MgAl2O4 spinel in Fd-3m, Bi on Mg's site by r2SCAN => Bi local moment for q = 0 (PAW sphere) 0.52 μB